O vacancy with added N near the amorphous HfO2/amorphous In3GaZn2O8 interface, within non-crystalline In3GaZn2O8, 0.5 Å from interface no. 2; TASK (remark: one site in one model; the glass itself may hold the carrier; includes a wider rearrangement of the stack; the same calculation in HSE06 missed its lab check); +4/+1 trap level above the valence band edge of amorphous In3GaZn2O8 0.56 eV